Calculated properties

## Rb2AgAuCl6 (space group I4/mmm)
r2SCAN+rVV10 results
electron density of states mass: 2.2 m_e
effective density of conduction states at 300 K: 8.1e+19 per cm³
distance to the next conduction band: 3.50 eV
hole mass: 0.51 m_e
hole density of states mass: 1.5 m_e
effective density of valence states at 300 K: 4.4e+19 per cm³

## LiUSiO5 (space group C2/c)
r2SCAN+U results
electron density of states mass: 11 m_e
effective density of conduction states at 300 K: 9.4e+20 per cm³
distance to the next conduction band of its spin: 0.05 eV
hole density of states mass: 43 m_e
effective density of valence states at 300 K: 7e+21 per cm³
distance to the next valence band of its spin: 1.12 eV

## Gd6OsO12 (space group R-3)
r²SCAN results
electron density of states mass: 5.8 m_e
effective density of conduction states at 300 K: 3.5e+20 per cm³
distance to the next conduction band of its spin: 3.43 eV
distance to the conduction bottom of the other spin: 0.59 eV
hole mass: 4.6 m_e
hole density of states mass: 3.8 m_e

## Ge4Se3S (space group Pmn21)
r²SCAN results
electron density of states mass: 1.4 m_e
effective density of conduction states at 300 K: 4.2e+19 per cm³
distance to the next conduction band: 0.00 eV
hole mass: 0.40 m_e
hole density of states mass: 1.1 m_e
effective density of valence states at 300 K: 2.7e+19 per cm³